Simulation summary

When interstitial Sr in SrBi2O6 (P-31m) (in equilibrium with the phases into which the crystal would decompose) is calculated with r2SCAN with HSE06 band edges (remark: further charges may be stable), the defect formation energy with E_F halfway between the VBM and CBM is 0.66 eV.
We ran r2SCAN with HSE06 band edges on a manganese-on-aluminum substitution in Al5As3S3 (Pmm2) (Wyck. 2h, x/a = 0.5, y/b = 0.18, z/c = 0.5, allowed chemical potentials that minimize the defect's E_f) and found that its defect formation energy with E_F halfway between the VBM and CBM is 0.88 eV.
We ran r2SCAN+rVV10 with HSE06 band edges on a manganese-on-silicon substitution in silicon(IV) selenide (P21/c) (4e site, x = 0.34, y = 0.15, z = 0.72, in the growth limit that most favours the defect) and found that its defect formation energy with E_F halfway between the VBM and CBM is 0.90 eV.
We ran r2SCAN with HSE06 band edges on interstitial hydrogen in AgZn2GaO4 (I-42m) (assuming phase equilibrium with the bulk decomposition products) and found that its defect formation energy with E_F halfway between the VBM and CBM is 0.51 eV.
When a vanadium interstitial in zircon-type scandium orthovanadate (I41/amd) (in the growth regime where the defect forms most readily) is calculated with r2SCAN with HSE06 band edges (remark: further charges may be stable), the defect formation energy with E_F halfway between the VBM and CBM is -0.08 eV.
When a manganese-on-niobium substitution in Sr4Nb2O9 (P63/m) (in the growth regime where the defect forms most readily) is calculated with r2SCAN with HSE06 band edges, the defect formation energy with E_F halfway between the VBM and CBM is 0.72 eV.
We ran r2SCAN with HSE06 band edges on a fluorine-on-oxygen substitution in Zn2AlO2N (Cmc21) (assuming phase equilibrium with the bulk decomposition products) and found that its defect formation energy with E_F halfway between the VBM and CBM is -0.08 eV.
When a niobium-on-tin substitution in AlSnSbO6 (P-31c) (in the growth regime where the defect forms most readily) is calculated with r2SCAN with HSE06 band edges (remark: further charges may be stable), the defect formation energy with E_F halfway between the VBM and CBM is -0.64 eV.
We ran r2SCAN with HSE06 band edges on a niobium-on-zirconium substitution in Pb3ZrTi2O9 (Pmm2) (in the growth regime where the defect forms most readily) (remark: further charges may be stable) and found that its defect formation energy with E_F halfway between the VBM and CBM is -0.59 eV.
When a beryllium-on-boron substitution in Ba3(BO3)P (P63/mmc) (in the growth regime where the defect forms most readily) is calculated with r2SCAN with HSE06 band edges, the defect formation energy with E_F halfway between the VBM and CBM is 0.15 eV.
We ran r2SCAN with HSE06 band edges on Na on Ba's site in BaSO4 (Pnma) (in the growth that favours it most) (remark: further charges may be stable) and found that its defect formation energy with E_F halfway between the VBM and CBM is -1.02 eV.
When Eu on Tm's site in Tm4O4(BO3)Cl (P21/c) (site 4e at 0.32 0.61 0.78, in the growth that favours it most) is calculated with r2SCAN with HSE06 band edges, the defect formation energy with E_F halfway between the VBM and CBM is 0.26 eV.
We ran r2SCAN with HSE06 band edges on Ni on Ca's site in Ca4NiO6 (R-3c) (site 6a at 0 0 0.25, in equilibrium with the phases into which the crystal would decompose) (remark: further charges may be stable) and found that its defect formation energy with E_F halfway between the VBM and CBM is 0.20 eV.
When an iron-on-zirconium substitution in orthorhombic calcium zirconium oxide (in the growth regime where the defect forms most readily) is calculated with r2SCAN with HSE06 band edges, the defect formation energy with E_F halfway between the VBM and CBM is 0.19 eV.
When a chlorine-on-oxygen substitution in Ca5ZnO6 (C2/m) (Wyckoff site 8j, x = 0.24, y = 0.34, z = 0.75, optimal growth conditions for forming the defect) is calculated with r2SCAN with HSE06 band edges (remark: further charges may be stable), the defect formation energy with E_F halfway between the VBM and CBM is 1.17 eV.
When an antimony-on-tin substitution in Ba6SnNb4O18 (R-3m) (in the growth regime where the defect forms most readily) is calculated with r2SCAN with HSE06 band edges, the defect formation energy with E_F halfway between the VBM and CBM is -0.74 eV.